1. Na2TcI6 (space group P-31m): r²SCAN+rVV10 maximum on-site magnetic moment 2.36 μB, volume magnetization μ0M 0.00 T, FM stabilisation energy against the most favourable competing order -13.1 meV per magnetic atom
2. Y2Tc2O7 (space group Fd-3m): r²SCAN maximum on-site magnetic moment 1.70 μB, volume magnetization μ0M 0.00 T, FM stabilisation energy against the most favourable competing order -49 meV per magnetic atom